{"compound": "a perfect crystal of bcc Mo", "system": "pulled normal to (310) at 0 K with the lateral lattice held and no shear, in its smallest cell, which allows no slip, tension positive", "method": "RPBE", "normal stress σ at a strain of 18% [GPa]": 36.3, "normal stress σ at a strain of 21% [GPa]": 36.8, "normal stress σ at a strain of 24% [GPa]": 37.2, "normal stress σ at a strain of 27% [GPa]": 37.4, "normal stress σ at a strain of 27.75% [GPa]": 37.4, "normal stress σ at a strain of 28.5% [GPa]": 37.4}
{"compound": "Ni substituting for W at the Σ9 (114)[1-10] symmetric tilt grain boundary in bcc W", "system": "Ni at one atom per 0.21 nm² of GB, loading along the GB normal at 0 K, no Poisson relaxation, 34-site bicrystal cell, narrowest dimension 4.5 Å, GB separation 13 Å, strain from clean bicrystal length L0, σ > 0 in tension", "method": "RPBE", "normal stress σ at a strain of 12% [GPa]": 20.2, "normal stress σ at a strain of 15% [GPa]": 20.6}